Computed values

1. La<sub>3</sub>CSb (Pm-3m): r²SCAN+rVV10 ħω_p (intraband, unscreened) 4.24 eV, lowest plasmon energy 11.08 eV, total solar absorptance of an opaque surface 53 %, light transmittance τ<sub>v</sub> of a 10 nm layer 55 %, interband ε<sub>2</sub> averaged over 800–2500 nm 20
2. Ca<sub>2</sub>Ni<sub>2</sub>Zn (Immm): DFT (r2SCAN) ħω_p (intraband, unscreened) 4.63 eV, minimum unscreened plasma energy over polarizations 3.91 eV, lowest plasmon energy 6.16 eV, Q<sub>LSP</sub> (−ε′/ε″) at 633 nm 0.26, total solar absorptance of an opaque surface 41 %, light transmittance τ<sub>v</sub> of a 10 nm layer 32 %
3. YScRh (P2<sub>1</sub>/m): DFT (r2SCAN) ħω_p (intraband, unscreened) 2.91 eV, minimum unscreened plasma energy over polarizations 2.46 eV, lowest plasmon energy 11.35 eV, Q<sub>LSP</sub> (−ε′/ε″) at 633 nm 0.13, total solar absorptance of an opaque surface 48 %, light transmittance τ<sub>v</sub> of a 10 nm layer 33 %
4. LiHfPd<sub>6</sub> (P4/mmm): DFT (r2SCAN) ħω_p (intraband, unscreened) 4.69 eV, minimum unscreened plasma energy over polarizations 4.47 eV, lowest plasmon energy 9.31 eV, total solar absorptance of an opaque surface 42 %, light transmittance τ<sub>v</sub> of a 10 nm layer 17 %, spectral extent of optical hyperbolicity 0.00 eV
5. Ca<sub>3</sub>Ga<sub>2</sub>Al<sub>9</sub> (Immm): DFT (r2SCAN) ħω_p (intraband, unscreened) 4.80 eV, minimum unscreened plasma energy over polarizations 3.88 eV, lowest plasmon energy 13.57 eV, Q<sub>LSP</sub> (−ε′/ε″) at 633 nm 0.16, total solar absorptance of an opaque surface 31 %, light transmittance τ<sub>v</sub> of a 10 nm layer 13 %
6. NbMnFeGa (F-43m): DFT (r2SCAN) ħω_p (intraband, unscreened) 2.91 eV, lowest plasmon energy 17.17 eV, total solar absorptance of an opaque surface 46 %, light transmittance τ<sub>v</sub> of a 10 nm layer 19 %, interband ε<sub>2</sub> averaged over 800–2500 nm 35
7. Sc<sub>3</sub>RuGa<sub>2</sub>AlGe<sub>2</sub> (Amm2): DFT (r2SCAN) ħω_p (intraband, unscreened) 2.14 eV, minimum unscreened plasma energy over polarizations 1.86 eV, lowest plasmon energy 16.07 eV, total solar absorptance of an opaque surface 50 %, light transmittance τ<sub>v</sub> of a 10 nm layer 22 %, spectral extent of optical hyperbolicity 0.00 eV
8. LaYNi<sub>2</sub> (Pmc2<sub>1</sub>): DFT (r2SCAN) ħω_p (intraband, unscreened) 2.78 eV, minimum unscreened plasma energy over polarizations 2.34 eV, lowest plasmon energy 12.21 eV, Q<sub>LSP</sub> (−ε′/ε″) at 633 nm 0.02, total solar absorptance of an opaque surface 40 %, light transmittance τ<sub>v</sub> of a 10 nm layer 22 %
9. YCuZn (P-62m): DFT (r2SCAN) ħω_p (intraband, unscreened) 4.43 eV, minimum unscreened plasma energy over polarizations 3.71 eV, lowest plasmon energy 13.06 eV, Q<sub>LSP</sub> (−ε′/ε″) at 633 nm 0.01, total solar absorptance of an opaque surface 37 %, light transmittance τ<sub>v</sub> of a 10 nm layer 28 %
10. Y2ZrCu (P4/mmm): DFT (r2SCAN) ħω_p (intraband, unscreened) 3.47 eV, minimum unscreened plasma energy over polarizations 3.22 eV, lowest plasmon energy 12.69 eV, Q<sub>LSP</sub> (−ε′/ε″) at 633 nm 0.29, total solar absorptance of an opaque surface 39 %, light transmittance τ<sub>v</sub> of a 10 nm layer 28 %
11. Ti3Ta2Mo3 (Immm): DFT (r2SCAN) ħω_p (intraband, unscreened) 5.52 eV, minimum unscreened plasma energy over polarizations 5.13 eV, lowest plasmon energy 11.31 eV, Q<sub>LSP</sub> (−ε′/ε″) at 633 nm 0.08, total solar absorptance of an opaque surface 34 %, light transmittance τ<sub>v</sub> of a 10 nm layer 19 %
12. Y<sub>2</sub>NiZnSi<sub>2</sub> (Pmm2): DFT (r2SCAN) ħω_p (intraband, unscreened) 3.85 eV, minimum unscreened plasma energy over polarizations 3.38 eV, lowest plasmon energy 15.21 eV, Q<sub>LSP</sub> (−ε′/ε″) at 633 nm 0.63, total solar absorptance of an opaque surface 46 %, light transmittance τ<sub>v</sub> of a 10 nm layer 53 %
13. Cr<sub>4</sub>RuRh (F-43m): DFT (r2SCAN) ħω_p (intraband, unscreened) 4.50 eV, lowest plasmon energy 11.04 eV, total solar absorptance of an opaque surface 32 %, light transmittance τ<sub>v</sub> of a 10 nm layer 8 %, interband ε<sub>2</sub> averaged over 800–2500 nm 65
14. La<sub>2</sub>AuAs (Cmcm): r²SCAN+rVV10 ħω_p (intraband, unscreened) 2.74 eV, minimum unscreened plasma energy over polarizations 1.11 eV, lowest plasmon energy 11.15 eV, total solar absorptance of an opaque surface 55 %, light transmittance τ<sub>v</sub> of a 10 nm layer 43 %, spectral extent of optical hyperbolicity 0.06 eV
15. Sr<sub>2</sub>Ag<sub>6</sub>InGa (C2/m): DFT (r2SCAN) ħω_p (intraband, unscreened) 3.92 eV, minimum unscreened plasma energy over polarizations 3.66 eV, lowest plasmon energy 7.93 eV, Q<sub>LSP</sub> (−ε′/ε″) at 633 nm 0.87, total solar absorptance of an opaque surface 28 %, light transmittance τ<sub>v</sub> of a 10 nm layer 35 %
16. MnNi<sub>5</sub>Zn<sub>4</sub> (P4/mmm): DFT (r2SCAN) ħω_p (intraband, unscreened) 5.62 eV, minimum unscreened plasma energy over polarizations 5.15 eV, lowest plasmon energy 14.03 eV, Q<sub>LSP</sub> (−ε′/ε″) at 633 nm 0.44, total solar absorptance of an opaque surface 37 %, light transmittance τ<sub>v</sub> of a 10 nm layer 33 %